{"formula": "Ni2CuIn2(10-10) slab", "sg": "P-3m1", "case": "10.7 Å film", "xc": "HSE06", "work function [eV]": 4.2}
{"formula": "CoSeS", "sg": "P3m1", "case": "isolated sheet, 2 layers", "xc": "rVV10", "remark": "doubtful", "work function [eV]": 5.5}
{"formula": "Sc2Rh3Sn2", "sg": "R3m", "case": "Bi replacing Sn (11-fold site), 1 in 8", "xc": "TM", "density of states within about 0.4 eV of the Fermi level [states/eV per atom]": 0.362}
{"formula": "NbS", "sg": "P-3m1", "case": "Pb substituting for Nb, 1 in 18", "xc": "WC", "density of states within about 0.4 eV of the Fermi level [states/eV per atom]": 0.590}
{"formula": "HfTiMoNi", "sg": "P4mm", "xc": "vdW-DF-C09", "density of states within about 0.2 eV of the Fermi level [states/eV per atom]": 0.863, "mean Fermi velocity [10⁵ m/s]": 3.278}
{"formula": "YPd2Ga(110) slab", "sg": "Pnma", "case": "7.6 Å film", "xc": "r²SCAN", "work function [eV]": 3.9}
{"formula": "SrIr2As2", "sg": "I4/mmm", "xc": "HSE06", "calculated band gap [eV]": 0.0}
{"formula": "Ni2PtF8", "sg": "C2/m", "xc": "HSE06", "remark": "not the ground state", "net moment [μB per atom]": 0.4}
{"formula": "Zr4ZnIn", "sg": "C2/m", "xc": "r²SCAN", "lattice constant a [Å]": 10.67, "lattice constant b [Å]": 3.818, "lattice constant c [Å]": 6.637, "density [g/cm³]": 7.041, "mean distance to the nearest neighbour [Å]": 2.973, "β of the conventional cell [°]": 108.0}
{"formula": "Li4Sr4AsP3", "sg": "Pm", "xc": "PET-OMAD-S (machine-learned potential)", "shear modulus (Hill average) [GPa]": 28.88, "Young's modulus (Hill average) [GPa]": 70.39, "highest zone-centre vibration of the computed cell [cm⁻¹]": 371.1, "energy of mixing from LiSrAs and LiSrP in the Pnma structure [meV/atom]": 1.498, "Poisson's ratio (Hill average)": 0.219, "longitudinal speed of sound in a polycrystal [km/s]": 4.760}
{"formula": "Ta2RuNiSi2", "sg": "R3m", "case": "(11-20) surface, 10.2 Å film", "xc": "PBEsol", "surface energy [J/m²]": 2.6}
{"formula": "BeCdZnTe3(11-20) slab", "sg": "P3m1", "case": "4.3 Å film", "xc": "r²SCAN", "surface energy [J/m²]": 0.2}
{"formula": "magnesium cyanamide", "sg": "R-3m", "xc": "DD-r2SCANH", "calculated widest gap near the Fermi level [eV]": 6.720, "calculated gap between filled and empty levels [eV]": 6.720}
{"formula": "YPtAg(010) slab", "sg": "Cmcm", "case": "4.8 Å film", "xc": "rev-vdW-DF2", "remark": "doubtful: it includes the strain energy of another functional's geometry", "surface energy [J/m²]": 1.7}
{"formula": "PdFeCu3Ni2", "sg": "P1", "xc": "HISS", "net moment [μB per atom]": 0.8}
{"formula": "SnPtS3Se", "sg": "Cm", "case": "isolated sheet, 2 layers", "xc": "HSE06+D3(BJ)", "calculated smallest direct gap [eV]": 2.167}
{"formula": "YAl6", "sg": "P4/nbm", "case": "neutral Y-on-Al antisite (5-fold site), 28-atom cell, Al-rich", "xc": "HSE06", "remark": "doubtful: it includes the strain energy of another functional's geometry", "defect formation energy [eV]": 1.4}
{"formula": "Sr2La3ScSn2O12", "sg": "R3", "xc": "r²SCAN", "volume [Å³ per atom]": 15}
{"formula": "Mg4In4Sn(001) slab", "sg": "I4/mmm", "case": "8.8 Å film", "xc": "PBEsol+D3(BJ)", "density of states within about 0.2 eV of the Fermi level [states/eV per atom]": 0.479}
{"formula": "Ce4B3C5", "sg": "Pmm2", "xc": "MS-B86bl", "density of states within about 0.4 eV of the Fermi level [states/eV per atom]": 0.726}
{"formula": "GaB2P2Sb", "sg": "P3m1", "xc": "PBEsol", "volume [Å³ per atom]": 16}
{"formula": "LaZnF5", "sg": "C2/c", "case": "neutral Zn vacancy, 28-atom cell", "xc": "r²SCAN", "net spin moment of the cell [μB]": 2, "largest spin moment on one atom [μB]": 0.249}
{"formula": "Hf5RuZn4", "sg": "P4/mmm", "case": "Nb replacing Hf (site 1 of 3), 1 in 20", "xc": "SG4", "remark": "doubtful", "substitution energy [eV]": 0.6}
{"formula": "Sn5Ge7", "sg": "P2", "xc": "r²SCAN", "lattice constant a [Å]": 6.059, "lattice constant b [Å]": 6.068, "lattice constant c [Å]": 9.549}
{"formula": "Ta5Mo", "sg": "C2/m", "case": "Hf replacing Ta (site 3 of 3), 1 in 20", "xc": "r²SCAN", "density of states within about 0.4 eV of the Fermi level [states/eV per atom]": 1.036}
{"formula": "Pd9In2Sb", "sg": "P4/mmm", "case": "Cd replacing In, 1 in 8", "xc": "HSE06", "substitution energy [eV]": 0.9}
{"formula": "Mg2Zn3Al2", "sg": "C2/m", "xc": "r2SCAN+D4", "volume [Å³ per atom]": 17}
{"formula": "Y2SnN", "sg": "P63/mmc", "case": "C replacing N, 1 in 8", "xc": "r²SCAN", "substitution energy [eV]": 2.2}
{"formula": "Ta2MoS5Se", "sg": "Cm", "xc": "r2SCAN+D3(BJ)", "lattice constant a [Å]": 5.718, "lattice constant b [Å]": 9.878, "lattice constant c [Å]": 6.416, "density [g/cm³]": 6.687, "mean distance to the nearest neighbour [Å]": 2.442, "β of the conventional cell [°]": 107.2}
{"formula": "K2NiPbN6O12", "sg": "Fm-3", "case": "neutral O vacancy, 44-atom cell", "xc": "r2SCAN+rVV10", "calculated widest gap near the Fermi level [eV]": 0.766, "calculated gap between filled and empty levels [eV]": 0.766}
{"formula": "Sc4IrCu2Al", "sg": "R-3m", "case": "Ag replacing Cu, 1 in 8", "xc": "r²SCAN", "lattice constant a [Å]": 4.635, "lattice constant c [Å]": 22.86, "mean distance from the doped site to its 14 nearest neighbours [Å]": 3.070, "change in volume per atom [%]": 0.997}
{"formula": "IrPt3(311) slab", "sg": "Pm-3m", "case": "11.7 Å film", "xc": "r²SCAN", "mean distance to the nearest neighbour [Å]": 2.661, "distance between the film's outermost nuclei [Å]": 10.34, "shortest distance between two atoms [Å]": 2.552}